HfSnMo2O10 (P-1) | MACE-MPA-0 (machine-learned potential) | lowest optical phonon at the zone centre (negative if imaginary): 44.87 cm⁻¹
IrPt2AgAl4 (Pmmm, orthorhombic) | MACE-MPA-0 (machine-learned potential) | lowest optical phonon at the zone centre (negative if imaginary): 13.23 cm⁻¹
YScGa2N4 (R3m, rhombohedral) | SevenNet-l3i5 (machine-learned potential) | lowest optical phonon at the zone centre (negative if imaginary): -160.5 cm⁻¹
Fe3CoNi12 (P4/mmm, tetragonal) | MEAM (force field) | lowest optical phonon at the zone centre (negative if imaginary): 80.01 cm⁻¹
C4H21NO6 (P2_1/m, monoclinic), under an applied pressure of 1 GPa | rVV10 | lowest optical phonon at the zone centre (negative if imaginary): 44.44 cm⁻¹
YSb2O4Cl (P4/mmm, tetragonal) | N12 | lowest optical phonon at the zone centre (negative if imaginary): 66.30 cm⁻¹
UIrGa5 (P4/mmm) | r2SCAN | lowest optical phonon at the zone centre (negative if imaginary): 100.8 cm⁻¹
ZrMnIrGe (F-43m, cubic) | LDA | lowest optical phonon at the zone centre (negative if imaginary): 171.4 cm⁻¹